With r²SCAN, we obtain for Ti$_{4}$Au$_{6}$N$_{3}$ (space group #123) a formation energy of -0.88 eV/atom. Calculations on HgMo$_{2}$O$_{7}$ (space group #36) with HSE06 yield a calculated least direct gap of 2.57 eV and a calculated band gap with spin-orbit coupling of 2.23 eV. Calculations on the (121) surface of TiMnAl (space group Imma) with r²SCAN yield a surface energy of 1.83 J/m2. With HSE06, we obtain for Ca9Sc2O12 (space group Cmcm) a formation energy of -3.12 eV/atom. Calculations on the (10-11) surface of Zr$_{2}$MoC$_{3}$ (space group #194) with r²SCAN yield a surface energy of 2.70 J/m2. With the study of adsorption in HSE06 (starting from r2SCAN's structures), we obtain for the (100) surface of Hf$_{5}$NbSi$_{10}$As$_{2}$ (space group #11) an adsorption energy of H by HSE06 of -0.33 eV, an adsorption energy of OH by HSE06 of 0.19 eV and an adsorption energy of H less that of OH by HSE06 of -0.53 eV. With r2SCAN+rVV10, we obtain for the (107) surface of Nb2MoAu2 (space group I4/mmm) a surface energy of 2.51 J/m2. Calculations on the (101) surface of V$_{2}$WS$_{4}$ (space group #2) with r²SCAN yield an adsorption energy of whole H2 in r2SCAN of -0.14 eV. Calculations on Ba$_{7}$Ca$_{8}$Cu(O$_{2}$)$_{16}$ (space group #1) with PBE0 yield a volume of 14.9 Å³/atom. With r²SCAN, we obtain for the (001) surface of orthorhombic CaHfO$_{3}$ a surface energy of 1.42 J/m2. Calculations on RaHfS3 (space group I4/mcm) with DD-r2SCANH with spin-orbit coupling yield an excess of the least direct gap over the band gap by DD-r2SCANH of 0.04 eV. Calculations on Nd2CuO4-type La$_{2}$PdO$_{4}$ with r²SCAN yield a formation energy of -2.83 eV/atom. Calculations on CuMgBeAlS$_{4}$ (space group #14) with HSE06 yield a calculated band gap of 3.91 eV. Calculations on Sr$_{3}$Mg$_{2}$As$_{2}$Te$_{2}$ (space group #166) with HSE06 yield a calculated band gap of 2.01 eV. With r²SCAN, we obtain for the (221) surface of Ta$_{6}$NiRh (space group #200) (NSP calculation) a work function of 3.96 eV. With r²SCAN, we obtain for the (100) surface of Cs$_{2}$SnO$_{3}$ (space group #63) a surface energy of 0.33 J/m2.